| formula | theory | calculated band gap [eV] |
|---|---|---|
| NaScSi2O6 pyroxene | HSE06 | 7.07 |